formula & space group & functional & ρ [g/cm3] & ΔE vs. competing phases [meV per atom] & cohesive energy (E$_{coh}$) [eV atom⁻¹] & DOS(E$_F$) [per eV per atom] \\
\hline
rhombohedral Be$_3$Co$_4$ & R-3 & r2SCAN & 6.96 & 24 & 4.46 & 0.75 \\